Simulation summary

- amorphous In-Ga-Zn oxide (In:Ga:Zn = 3:2:1), O atom (bonded to 3 In and 1 Ga; 2.76 Å from the defect) at an O vacancy holding two H (charge 0; as two H on metals; the missing O was bonded to 1 In, 1 Ga and 1 Zn; nearest metals Ga at 1.8 Å, Zn at 1.9 Å, In at 2.2 Å, Ga at 3.2 Å and Ga at 3.5 Å): DFT-r2SCAN (remark: such values missed their lab check; a learned potential made the glass) ¹⁷O C_Q 2.01 MHz, ηQ 0.73
- amorphous-phase In2O3, O atom (bonded to 3 In at 2.08 to 2.23 Å), defect-free, quenched sample 7: HSE06 on r²SCAN geometries (remark: such values missed their lab check; a learned potential made the glass) ¹⁷O C_Q -3.64 MHz
- amorphous In-Ga oxide (In:Ga = 3:1), O atom (bonded to 2 In and 1 Ga; to 3 In and 1 Ga without the defect; 2.85 Å from the defect) at an O vacancy holding one H (charge +1; as H on metal; the missing O was bonded to 3 In and 1 Ga; nearest metals Ga at 1.8 Å, In at 2.2 Å, In at 2.3 Å, In at 2.8 Å and Ga at 3.4 Å): HSE06 on r²SCAN geometries (remark: such values missed their lab check; a learned potential made the glass) ¹⁷O C_Q 4.09 MHz
- amorphous 2:1:3 indium-gallium-zinc oxide, O atom (bonded to 2 Ga and 1 Zn; to 1 In, 2 Ga and 1 Zn without the defect; 3.49 Å from the defect) at an O vacancy (charge +2; the missing O was bonded to 3 In and 1 Ga; nearest metals In at 2.2 Å, In at 2.3 Å, In at 2.5 Å, Ga at 2.6 Å and Ga at 3.1 Å): HSE06 on r²SCAN geometries (remark: such values missed their lab check; a learned potential made the glass) ¹⁷O C_Q -4.07 MHz
- amorphous Ga-Zn-O with Ga:Zn = 5:1, O atom (bonded to 3 Ga; 2.95 Å from the defect) at interstitial H (charge +1; as a hydroxyl; nearest metals Ga at 2.4 Å, Ga at 2.5 Å, Ga at 2.9 Å, Ga at 3.0 Å and Ga at 3.0 Å): LAK on r²SCAN geometries (remark: such values missed their lab check; a learned potential made the glass) ¹⁷O C_Q 5.14 MHz
- amorphous In-Ga-Zn oxide (In:Ga:Zn = 3:1:1), O atom (bonded to 1 In, 2 Ga and 1 Zn; 2.80 Å from the defect) at an O vacancy (charge 0; the missing O was bonded to 2 In, 1 Ga and 1 Zn; nearest metals Ga at 1.4 Å, In at 2.0 Å, In at 2.2 Å, Zn at 2.6 Å and Ga at 3.2 Å): LAK on r²SCAN geometries (remark: such values missed their lab check; a learned potential made the glass; it may ionize in a larger cell) ¹⁷O C_Q -3.87 MHz
- amorphous Ga-Zn-O with Ga:Zn = 1:5, O atom (bonded to 1 Ga and 3 Zn at 1.85 to 2.40 Å), defect-free, quenched sample 5: DFT-r2SCAN (remark: such values missed their lab check; a learned potential made the glass) ¹⁷O C_Q 3.58 MHz, ηQ 0.68
- amorphous Ga-Zn-O with Ga:Zn = 2:1, O atom (bonded to 2 Ga and 1 Zn at 1.82 to 1.97 Å) (the higher in coupling of 2 such), defect-free, quenched sample 8: DFT-r2SCAN (remark: such values missed their lab check; a learned potential made the glass) ¹⁷O C_Q 5.95 MHz, ηQ 0.51
- amorphous 10:1:1 indium-gallium-zinc oxide, O atom (bonded to 4 In; 3.51 Å from the defect) at interstitial H (charge -1; as a hydroxyl; nearest metals In at 2.5 Å, In at 2.6 Å, In at 2.7 Å, In at 2.7 Å and In at 3.0 Å): HSE06 on r²SCAN geometries (remark: such values missed their lab check; a learned potential made the glass; it may ionize in a larger cell; metals trap two of the electrons, and in HSE06 such forms are almost never as stable as charge +1; includes a lasting rearrangement of the glass) ¹⁷O C_Q -3.19 MHz
- amorphous In-Ga-O with In:Ga = 1:2, O atom (bonded to 1 In and 2 Ga; 3.57 Å from the defect) at interstitial H (charge +1; as a hydroxyl; nearest metals Ga at 2.4 Å, Ga at 2.5 Å, In at 2.5 Å, Ga at 2.6 Å and In at 2.8 Å): HSE06 on r²SCAN geometries (remark: such values missed their lab check; a learned potential made the glass) ¹⁷O C_Q 5.61 MHz
- amorphous 1:1:4 indium-gallium-zinc oxide, O atom (bonded to 1 In, 1 Ga and 1 Zn; 3.24 Å from the defect) at an O vacancy holding two H (charge +2; as one H on metal and a hydroxyl; the missing O was bonded to 1 In, 1 Ga and 2 Zn; nearest metals Ga at 1.9 Å, Zn at 2.0 Å, In at 2.6 Å, Ga at 3.3 Å and Zn at 3.5 Å): DFT-r2SCAN (remark: such values missed their lab check; a learned potential made the glass; the structure isn't a minimum in HSE06) ¹⁷O C_Q 4.94 MHz, ηQ 0.52
- amorphous 2:3:1 indium-gallium-zinc oxide, O atom (bonded to 3 In and 1 Zn; 3.60 Å from the defect) at an O vacancy (charge +2; the missing O was bonded to 2 In and 2 Ga; nearest metals Ga at 2.2 Å, In at 2.4 Å, In at 2.5 Å, Ga at 3.0 Å and Ga at 3.3 Å): DFT-r2SCAN (remark: such values missed their lab check; a learned potential made the glass) ¹⁷O C_Q 2.17 MHz, ηQ 0.80
- amorphous In-Ga-O with In:Ga = 1:1, O atom (bonded to 1 In and 2 Ga; 2.69 Å from the defect) at an O vacancy holding two H (charge 0; as two H on metals; the missing O was bonded to 2 In and 2 Ga; nearest metals Ga at 2.2 Å, Ga at 2.2 Å, In at 2.3 Å, In at 2.8 Å and In at 3.4 Å): LAK on r²SCAN geometries (remark: such values missed their lab check; a learned potential made the glass) ¹⁷O C_Q 5.57 MHz
- amorphous 1:3:2 indium-gallium-zinc oxide, O atom (bonded to 1 In, 2 Ga and 1 Zn; 3.57 Å from the defect) at an O vacancy with one H 2.5 Å away (charge -1; as H on metal; the missing O was bonded to 2 In, 1 Ga and 1 Zn; the metals nearest to the vacant site are In at 1.8 Å, In at 1.9 Å, Ga at 2.3 Å, Zn at 2.5 Å and Zn at 3.7 Å): DFT-r2SCAN (remark: such values missed their lab check; a learned potential made the glass; metals trap two of the electrons, and in HSE06 such forms are almost never as stable as charge +1; the sign means little, as η is near 1) ¹⁷O C_Q 2.21 MHz, ηQ 0.96
- amorphous In-Zn-O with In:Zn = 5:1, O atom (bonded to 3 In; 3.37 Å from the defect) at an O vacancy (charge +2; the missing O was bonded to 3 In; nearest metals In at 2.3 Å, In at 2.5 Å, In at 2.8 Å, In at 3.2 Å and In at 3.2 Å): HSE06 on r²SCAN geometries (remark: such values missed their lab check; a learned potential made the glass) ¹⁷O C_Q 5.08 MHz
- a-InGaZnO4 at a low density of 5.24 g/cm³, O atom (bonded to 2 Ga and 1 Zn; 2.50 Å from the defect) at interstitial H (charge -1; as a hydroxyl; nearest metals Zn at 2.5 Å, Zn at 2.6 Å, In at 2.8 Å, Ga at 2.9 Å and Zn at 3.1 Å): HSE06 on r²SCAN geometries (remark: such values missed their lab check; a learned potential made the glass; the structure isn't a minimum in HSE06; metals trap two of the electrons, and in HSE06 such forms are almost never as stable as charge +1) ¹⁷O C_Q 5.42 MHz
- amorphous In-Zn-O with In:Zn = 1:1, O atom (bonded to 2 In and 2 Zn; 3.95 Å from the defect) at an O vacancy (charge +2; the missing O was bonded to 3 In and 1 Zn; nearest metals In at 2.0 Å, Zn at 2.2 Å, In at 2.4 Å, In at 2.5 Å and In at 3.5 Å): HSE06 on r²SCAN geometries (remark: such values missed their lab check; a learned potential made the glass) ¹⁷O C_Q 3.61 MHz
- amorphous In-Ga-O with In:Ga = 2:1, O atom (bonded to 3 In and 1 Ga; 3.91 Å from the defect) at an O vacancy (charge 0; the missing O was bonded to 2 In and 1 Ga; nearest metals Ga at 1.7 Å, In at 1.9 Å, In at 2.4 Å, In at 3.0 Å and Ga at 3.1 Å): LAK on r²SCAN geometries (remark: such values missed their lab check; a learned potential made the glass) ¹⁷O C_Q 1.64 MHz
- amorphous Ga-Zn-O with Ga:Zn = 1:2, O atom (bonded to 1 Ga and 3 Zn; 3.34 Å from the defect) at an O vacancy holding one H (charge -1; as H on metal; the missing O was bonded to 1 Ga and 3 Zn; nearest metals Ga at 1.7 Å, Zn at 1.9 Å, Zn at 2.1 Å, Zn at 2.3 Å and Ga at 3.5 Å): LAK on r²SCAN geometries (remark: such values missed their lab check; a learned potential made the glass; metals trap two of the electrons, and in HSE06 such forms are almost never as stable as charge +1) ¹⁷O C_Q -2.63 MHz
- amorphous 5:1:6 indium-gallium-zinc oxide, O atom (bonded to 1 In and 2 Zn; 3.54 Å from the defect) at interstitial H (charge +1; as a hydroxyl; nearest metals In at 2.6 Å, In at 2.6 Å, Zn at 2.7 Å, Zn at 2.7 Å and In at 3.0 Å): DFT-r2SCAN (remark: such values missed their lab check; a learned potential made the glass) ¹⁷O C_Q 3.86 MHz, ηQ 0.51
- amorphous In-Ga-Zn oxide (In:Ga:Zn = 3:1:2), O atom (bonded to 4 In; 2.96 Å from the defect) at an O vacancy with one H 3.3 Å away (charge -1; as H on metal; the missing O was bonded to 3 In and 1 Zn; the metals nearest to the vacant site are In at 1.7 Å, In at 2.1 Å, In at 2.5 Å, In at 2.7 Å and Zn at 3.7 Å): LAK on r²SCAN geometries (remark: such values missed their lab check; a learned potential made the glass; it may ionize in a larger cell; metals trap two of the electrons, and in HSE06 such forms are almost never as stable as charge +1) ¹⁷O C_Q 2.42 MHz
- amorphous In-Zn oxide (In:Zn = 2:1), O atom (bonded to 3 In and 1 Zn; 3.73 Å from the defect) at an O vacancy holding one H (charge +1; as H on metal; the missing O was bonded to 4 In; nearest metals In at 1.9 Å, In at 2.4 Å, In at 2.4 Å, In at 2.8 Å and Zn at 3.5 Å): HSE06 on r²SCAN geometries (remark: such values missed their lab check; a learned potential made the glass) ¹⁷O C_Q -1.77 MHz
- amorphous In-Ga-Zn oxide (In:Ga:Zn = 1:3:6), O atom (neighbours Zn at 1.93 Å (which has 2 O), Zn at 1.95 Å (4 O), Zn at 1.98 Å (4 O), Zn at 2.04 Å (4 O); 2.88 Å from the defect) at an O vacancy holding one H (charge -1; as H on metal; the missing O was bonded to 1 Ga and 3 Zn; nearest metals Zn at 1.5 Å, Ga at 1.7 Å, Zn at 2.0 Å, Zn at 2.3 Å and Ga at 3.4 Å): LAK on r²SCAN geometries (remark: such values missed their lab check; a learned potential made the glass; metals trap two of the electrons, and in HSE06 such forms are almost never as stable as charge +1) ¹⁷O C_Q -2.45 MHz, ηQ 0.67
- amorphous-phase Ga2O3, O atom (bonded to 3 Ga; 2.70 Å from the defect) (the higher in coupling of 2 such) at interstitial H (charge -1; as H on metal; nearest metals Ga at 1.6 Å, Ga at 2.0 Å, Ga at 2.7 Å, Ga at 2.9 Å and Ga at 2.9 Å): HSE06 on r²SCAN geometries (remark: such values missed their lab check; a learned potential made the glass; usually not the lowest form at this charge) ¹⁷O C_Q 5.81 MHz